Computed values

transition-state theory on r2SCAN+rVV10 run on clean Ru(0001) surface, reaction Ru(EtCp)2 → C14H17Ru* + H* (by C-H scission; Ru(EtCp)2 = bis(ethylcyclopentadienyl)ruthenium) at a full inhibitor layer of acetic acid (bound by AcOH → C2H3O2* + ½ H2; 7.6 per nm²), 1.57 nm² slab cell, gas phase at 10 Pa (remark: not checked against measurements; from a constrained structure, not a true saddle; the inhibitors move aside, over an unknown barrier; with estimated vibrations) finished: E_a(from adsorbed state, 250 °C) in the Arrhenius rate law = 3.25 eV, log10 of the forward prefactor in s⁻¹ at 250 °C, with the adsorbed state as the initial state = 12.8, decadic logarithm of the rate coefficient in s⁻¹ for reaction out of the adsorbed state at 250 °C = -18.5, base-10 logarithm of the reactive sticking coefficient, 250 °C = -32.8
B2GP-PLYP-D3(BJ)//ωB97X-D3(BJ) run on the gas-phase ion-pair formation e⁻ + Rh(MeCp)(cod) → Rh(MeCp)⁻ + cod⁺ + e⁻, cod: 1,5-cyclooctadiene (remark: not checked against measurements; the double hybrid and the other functionals disagree) finished: thermodynamic energy threshold E_thr at 0 K = 12.19 eV
r2SCAN molecular dynamics run on bare W(100), one impact of a neutral 8 eV He atom, incident along the normal, on a line that passes 0.90 Å from W at the top and 1.31 Å from W 1.5 Å below the top, slab at 0 K, depths below the host's highest atom, negative above it (remark: one trajectory, not a mean) finished: lattice kinetic energy of the slab at time 0.7 fs = 0.00 eV, lattice kinetic energy of the slab at time 4 fs = 0.00 eV, lattice kinetic energy of the slab at time 7.3 fs = 0.00 eV, lattice kinetic energy of the slab at time 10.8 fs = 0.00 eV, lattice kinetic energy of the slab at time 14.7 fs = 0.09 eV, lattice kinetic energy of the slab at time 15.5 fs = 0.14 eV
r2SCAN+rVV10//rev-vdW-DF2 run on elementary step Co(CH₂CHCH₂)(CO)* + * → Co(CO)* + CH₂CHCH₂* on Si-terminated CoSi₂(111) (remark: the same calculation in rev-vdW-DF2 missed its lab check) finished: activation energy from the adsorbed reactant = 0.70 eV
ωB97M-V/C-PCM//B3LYP-D4 run on cleavage by HF in water of the Si–N bond of a corner Si(NH₂)-NH unit in the silicon nitride cage cluster Si₄(NH)₆ with its remaining corners capped by H, 3 additional explicit waters, etchant concentration 1 mol/L, associative mechanism, alternative to the lowest-energy path located (remark: this method missed its lab check; ωB97M-V's Si-N barriers are far below those from measured etch rates) finished: Gibbs free energy barrier at 25 °C (largest rise from the reactants or any preceding minimum) = 30.5 kJ mol⁻¹
r²SCAN run on pentatitanium trisilicide (space group P6₃/mcm), Si-site Ru (remark: not checked against measurements) finished: defect formation energy of dissolved Ru, chemical potentials fixed by bulk Ru and bulk Si = 1.80 eV
HSE06 run on α-Al2O3 (space group R-3c), Cu on Al's site, charge -1, spin 1/2, about C1 symmetry, nucleus: Al with 6 O at 1.84 to 2.00 Å, 2.77 Å from the atom with the most spin (remark: the isotropic part lacks core polarization) finished: ²⁷Al Fermi contact coupling A_iso = -2.75 MHz, ²⁷Al anisotropic hyperfine constant b (A∥ = a + 2b) = 0.81 MHz
unimolecular rate theory on ωB97M-V//PBE0-D3(BJ) run on gaseous Al(N(CH3)2)3, 10 Pa in 100 Pa of N2 (remark: this method missed its lab check on main-group rates; the vapour is mostly oligomers, which may decompose faster; faster routes may be missing) finished: log10 of the total one-step unimolecular decomposition rate by way of monomers in s⁻¹ (100 °C) = -18.9, log10 of the total one-step unimolecular decomposition rate by way of monomers in s⁻¹ (200 °C) = -10.5, log10 of the total one-step unimolecular decomposition rate by way of monomers in s⁻¹ (300 °C) = -5.0, log10 of the total one-step unimolecular decomposition rate by way of monomers in s⁻¹ (400 °C) = -1.2, temperature at which the total one-step unimolecular decomposition rate by way of monomers reaches 0.01 s⁻¹ = 375 °C
HSE06 (relaxed in HSE06) run on substitutional N on the O site in amorphous In-Ga-O (In:Ga = 1:1), O site, original bond lengths 2.02 Å (Ga) and 2.09, 2.17, 2.33 Å (In) (remark: a learned potential made the glass; not checked against measurements, and a related check on crystals missed; the RPA puts such levels lower in energy; one site in one model) finished: (+/-) level's depth below the conduction band minimum = 1.50 eV
LAK + Landauer transport run on O at the asymmetric 61.9° grain boundary (1 -5 5)/(-7 -1 1) (Σ17) in bcc Mo, lowest arrangement found, 1.41 solute atoms per nm² (remark: the same calculation in r2SCAN missed its lab check on pure metals' clean boundaries; the solute changed the boundary's structure) finished: additional specific resistance due to the solute = 0.121 fΩ m², specific resistance (resistance × area) = 1.15 fΩ m², R̄ (incident from (1 5̄ 5) grain) = 55.9 %, R̄ (incident from (7̄ 1̄ 1) grain) = 58.4 %, G/A (Landauer) = 0.4989 ×10¹⁵ S/m²
r2SCAN with spin–orbit coupling run on tetragonal pentamolybdenum trisilicide (remark: not checked against measurements) finished: total EPC strength λ = 0.492, a-axis transport EPC constant = 0.474, transport electron-phonon coupling constant λ_tr along c = 0.485, ω_log = 22.3 meV
r2SCAN ΔSCF run on amorphous In-Zn oxide (In:Zn = 1:5), In atom (neighbours O at 2.04, 2.10, 2.17 and 2.33 Å; H at 1.80 and 2.35 Å; nearest metal Zn at 2.98 Å; 1.8 Å from the defect) at an O vacancy holding two H (charge 0; as two H on metals; the missing O was bonded to 3 In; nearest metals In at 2.0 Å, In at 2.3 Å, In at 2.8 Å, Zn at 3.5 Å and Zn at 3.6 Å) (remark: not checked against measurements; a learned potential made the glass) finished: In 3d core-level binding energy shift relative to the In average in the defect-free film = -0.01 eV
scalar-relativistic LDA run on free pair of neutral neon and barium atoms, state: lowest found, energy reference: free atoms (remark: not checked against measurements; the basis may hold a barely bound electron too tightly) finished: E_int at R = 0.35 Å = 2780.5 eV
rev-vdW-DF2 run on one lead atom on an unsupported 1H-phase TaS₂ monolayer with one sulfur vacancy on the upper side (remark: not checked against measurements) finished: through-sheet diffusion barrier from above, starting at the landing site = 5.81 eV, penetration barrier from below, relative to the landing site = 5.31 eV
LDA on r2SCAN+rVV10 geometries run on freestanding (001)-oriented ZrO₂ thin film 6 cation layers thick, cut from the ferroelectric orthorhombic Pca2_1 phase, polarization along c, 1 Cl⁻ adsorbed on the positive surface and 1 H⁺ on the negative surface per 27 Å² cell (remark: not checked against measurements; rough, as the bare film leaves this phase) finished: HCl uptake energy of the bare film, normalised to the number of charge pairs placed on its faces (negative if favourable) = -2.556 eV
PBEsol run on titanium (space group P6₃/mmc), under uniaxial tension along [0001], all other stress components relaxed (remark: in r2SCAN the structure is unstable, or nearly so, even before it's strained; sensitive to the electronic smearing) finished: true tensile stress at 42.5% strain = 25.8 GPa, true tensile stress at 45% strain = 25.8 GPa, true tensile stress at 47.5% strain = 25.7 GPa, true tensile stress at 50% strain = 25.4 GPa, true tensile stress at 52.5% strain = 25.0 GPa